Calculated properties

Ru_i in a-SiCN:H ([H] = 39 at.%), q = 0 e, averaged over the simulation cells by r2SCAN+rVV10 on r2SCAN geometries (remark: not checked against measurements; the glass is a bond-switching model; a lower path may be missing) -> activation barrier for moving 10 Å from the ground-state site 2.78 eV
amorphous InGaZnO4 with 6.9 OH/nm², band of the O-H stretch of weakly hydrogen-bonded OH bonded to Ga (one mode per cell) at the reacting site before the step O-H* + O-SiH2(NHtBu)* → (O)2SiH2* + tBuNH2 (earlier: SiH2(NHtBu)2 binds at O-H and loses NHtBu as tBuNH2), in-plane cell area of 1.2 nm² by rev-vdW-DF2 (remark: not checked against measurements; one small patch, and a learned potential made the glass) -> per-cell infrared absorption intensity for light polarized normal to the surface 17 km/mol
MgO [Fm-3m], Ti on Mg's site next to interstitial H, charge -1, C3v symmetry, local vibrational mode: the highest of 2 by DFT (r2SCAN) -> deuterium isotopic shift Δν in the harmonic approximation (D substituted for the defect H) -565.2 cm-1, ratio of harmonic wavenumbers before and after replacing the H atom in the defect with deuterium 1.400
Si(001) with an overlayer of Si4O5N2, O atom (bonded to 2 Si at 1.62 to 1.65 Å with an angle of 168°; 4.4 Å from the defect's centre; 0.5 Å into the amorphous Si4O5N2 from the interface) at an O vacancy with added H (charge 0; spin moment 1 μB; 0.3 Å into the amorphous Si4O5N2 from the interface) in a stack by HSE06 ΔSCF (remark: atoms' shifts narrowly missed their lab check; one small model of the interface; the mean of any spin-split line) -> O 1s binding energy shift with respect to the same atom without the defect -0.03 eV
Pca2₁ HfO2 with Sr on 6.25% and Ta on 12.5% of the cation sites, zero external stress, one Hf26Ta4Sr2O64 SQS supercell, one domain, index 1 for the long axis and 3 for the polar axis, pointing along P relative to fluorite by hybrid DFT (HSE06) (remark: not checked against measurements) -> C11 286 GPa, C22 387 GPa, C33 391 GPa, C23 127 GPa, C13 83 GPa, C12 113 GPa
single magnesium adatom at an A-type step, with its square microfacet, on Al(111) by transition-state theory on r2SCAN+rVV10 (remark: this method missed its lab check on barriers) -> edge-diffusion jump rate per path along the base of the step at 25 °C 4.7e+08 s⁻¹, edge-diffusion jump rate per path along the base of the step at 100 °C 2.9e+09 s⁻¹, edge-diffusion jump rate per path along the base of the step at 250 °C 2.4e+10 s⁻¹, edge-diffusion jump rate per path along the base of the step at 400 °C 7.6e+10 s⁻¹
amorphous phase of In-Ga-Zn-O with 5:1:6 cation stoichiometry, Zn atom (bonded to 4 O at 1.98 to 2.05 Å), defect-free quenched configuration #7 by r2SCAN with semicore states (remark: such values missed their lab check; a learned potential made the glass; the sign means little, as η is near 1) -> ⁶⁷Zn quadrupole coupling C_Q (eQV_zz/h) 14.2 MHz
a-Si3N4 with coverages of 4.3 nm⁻² for F and 4.3 nm⁻² for NH, etch step (*N)2(*NH)SiF + HF(g) + HF(g) → (*N)2SiF2···*NH2 + HF(g) (HF adding across the Si-N back bond (to *NH), with a second HF as the proton's relay), Si centre, starting bond lengths Si–F 1.59 Å, Si–N 1.69, 1.80 and 1.84 Å, surface area per cell 1.16 nm² by rev-vdW-DF2//r2SCAN+rVV10 (remark: not checked against measurements; one patch of a glass that a learned potential made; one site of one small amorphous model; the surface is metastable, as it has a lower form) -> total adsorption energy of the two co-adsorbed reactants (negative for exothermic adsorption) -1.09 eV